Computed values

| crystal | symmetry | method | remark | formation energy from the elements [eV per atom] |
|---|---|---|---|---|
| MgSc2Cd | Fm-3m | r2SCAN | - | -0.20 |
| Rh3 Ru1 | Cmmm, No. 65 | optB86b-vdW | - | 0.03 |
| Bi1 Br6 K1 Na2 | R3, No. 146 | WC | doubtful: it includes the strain energy of another functional's geometry | -1.39 |
| InAl2B2N5 | Imm2 | PET-OMat-S (machine-learned potential) | - | -0.74 |
| Al2 As3 B2 P1 | Cm, No. 8 | r2SCAN | - | -0.17 |
| Hf1 N4 Ti2 V1 | Pmm2, No. 25 | OFR2 | - | -1.71 |
| Mg1 Pt1 Si1 | F4̄3m, No. 216 | HSE06 | - | -0.63 |
| Mo2 Ti1 V1 | F4̄3m, No. 216 | r2SCAN | - | -0.06 |
| C2 La1 Ru1 | Amm2, No. 38 | r2SCAN | - | -0.31 |
| Ga2 Mn1 Ru3 | P3̄m1, No. 164 | PBEsol | - | -0.25 |
| Ag1 Ti1 Zr1 | I4mm, No. 107 | RPA@r2SCAN | - | -0.07 |
| Al2 Mo3 Ta1 Ti4 | P4mm, No. 99 | SCAN | doubtful: it includes the strain energy of another functional's geometry | -0.29 |